r²SCAN predicts that tetragonal Mg₂Pd₄Pt₂B in No. 139 has an interband ε2 (0.5 eV) of 49, an interband ε2 (0.75 eV) of 31, an interband ε2 (1 eV) of 31, an interband ε2 (1.25 eV) of 33, an interband ε2 (1.5 eV) of 47 and an interband ε2 (2 eV) of 21.

r²SCAN predicts that hexagonal NdPdSb in No. 194 has an interband ε2 (3 eV) of 13 and an interband ε2 (5 eV) of 8.8.

r²SCAN predicts that orthorhombic SmNiSi₃ in No. 65 has an interband ε2 (3 eV) of 16 and an interband ε2 (5 eV) of 12.

r²SCAN gives RuAl5 in I4/mcm an interband ε2 (3 eV) of 17 and an interband ε2 (5 eV) of 11.

r²SCAN predicts that tetragonal Sc₄Ir₅Al in No. 123 has an interband ε2 (3 eV) of 7.4 and an interband ε2 (5 eV) of 17.

r²SCAN predicts that tetragonal Pd₄PtCu₅ in No. 123 has an interband ε2 (0.5 eV) of 31, an interband ε2 (0.75 eV) of 30, an interband ε2 (1 eV) of 21, an interband ε2 (1.25 eV) of 20, an interband ε2 (1.5 eV) of 24 and an interband ε2 (2 eV) of 20.

r²SCAN predicts that orthorhombic Ba₂MgIr₄Si₄ in No. 63 has an interband ε2 (3 eV) of 9.7 and an interband ε2 (5 eV) of 7.4.

r²SCAN predicts that Sc2Zn3Al3 in Pmmm has an interband ε2 (3 eV) of 14 and an interband ε2 (5 eV) of 12.

r²SCAN gives tetragonal Ti₂Pt₉Au in No. 123 an interband ε2 (0.5 eV) of 47, an interband ε2 (0.75 eV) of 39, an interband ε2 (1 eV) of 55, an interband ε2 (1.25 eV) of 51, an interband ε2 (1.5 eV) of 43 and an interband ε2 (2 eV) of 36.

r²SCAN predicts that orthorhombic Zr₂Au₃Ga in No. 69 has an interband ε2 (0.5 eV) of 53, an interband ε2 (0.75 eV) of 32, an interband ε2 (1 eV) of 27, an interband ε2 (1.25 eV) of 24, an interband ε2 (1.5 eV) of 24 and an interband ε2 (2 eV) of 23.

r²SCAN predicts that tetragonal Fe₂IrPt in No. 123 has an interband ε2 (3 eV) of 22 and an interband ε2 (5 eV) of 7.2.

r²SCAN gives orthorhombic La₂Pt₄Ga₃ in No. 64 an interband ε2 (0.5 eV) of 81, an interband ε2 (0.75 eV) of 57, an interband ε2 (1 eV) of 43, an interband ε2 (1.25 eV) of 31, an interband ε2 (1.5 eV) of 23 and an interband ε2 (2 eV) of 16.

r2SCAN+U predicts that cubic SrCaFeSnO₆ in No. 216 has an interband ε2 (3 eV) of 1.8 and an interband ε2 (5 eV) of 1.0.

r²SCAN predicts that hexagonal YIr₃B₂ in No. 191 has an interband ε2 (3 eV) of 18 and an interband ε2 (5 eV) of 11.

r²SCAN gives MnCoSi2 in P4/mmm an interband ε2 (0.5 eV) of 15, an interband ε2 (0.75 eV) of 12, an interband ε2 (1 eV) of 19, an interband ε2 (1.25 eV) of 21, an interband ε2 (1.5 eV) of 21 and an interband ε2 (2 eV) of 19.

r²SCAN gives rhombohedral Ca₃Pt₈Cu in No. 160 an interband ε2 (3 eV) of 12 and an interband ε2 (5 eV) of 6.0.

r²SCAN gives orthorhombic Cu₄Ge in No. 74 an interband ε2 (0.5 eV) of 84, an interband ε2 (0.75 eV) of 49, an interband ε2 (1 eV) of 34, an interband ε2 (1.25 eV) of 26, an interband ε2 (1.5 eV) of 21 and an interband ε2 (2 eV) of 15.

r²SCAN predicts that Sr2GaSi3 in Fmmm has an interband ε2 (3 eV) of 14 and an interband ε2 (5 eV) of 8.1.

r²SCAN gives rhombohedral SrIrGaSn in No. 160 an interband ε2 (0.5 eV) of 5.5, an interband ε2 (0.75 eV) of 9.1, an interband ε2 (1 eV) of 21, an interband ε2 (1.25 eV) of 28, an interband ε2 (1.5 eV) of 25 and an interband ε2 (2 eV) of 11.

r²SCAN predicts that CaCu2Al9 in I41/amd has an interband ε2 (0.5 eV) of 204, an interband ε2 (0.75 eV) of 126, an interband ε2 (1 eV) of 79, an interband ε2 (1.25 eV) of 66, an interband ε2 (1.5 eV) of 48 and an interband ε2 (2 eV) of 26.

r²SCAN gives tetragonal Cu₂PdGa in No. 123 an interband ε2 (0.5 eV) of 43, an interband ε2 (0.75 eV) of 45, an interband ε2 (1 eV) of 25, an interband ε2 (1.25 eV) of 14, an interband ε2 (1.5 eV) of 11 and an interband ε2 (2 eV) of 13.

r²SCAN predicts that ScPdPtSn in F-43m has an interband ε2 (0.5 eV) of 57, an interband ε2 (0.75 eV) of 32, an interband ε2 (1 eV) of 15, an interband ε2 (1.25 eV) of 17, an interband ε2 (1.5 eV) of 25 and an interband ε2 (2 eV) of 11.

r2SCAN+rVV10 gives orthorhombic Ag₂SbBr₆ in No. 58 an interband ε2 (0.5 eV) of 13, an interband ε2 (0.75 eV) of 3.7, an interband ε2 (1 eV) of 5.1, an interband ε2 (1.25 eV) of 2.5, an interband ε2 (1.5 eV) of 1.5 and an interband ε2 (2 eV) of 1.2.

r²SCAN predicts that Ir4Au2B3 in Amm2 has an interband ε2 (3 eV) of 15 and an interband ε2 (5 eV) of 9.5.